Ru(cyclo[CCHCHCHCHCH]) adsorbed on Ru(0001) was studied in rev-vdW-DF2 (remark: this method missed its lab check), where its reaction energy of formation from solid ruthenium, gaseous CH4 and gaseous H2 equals 6.07 eV.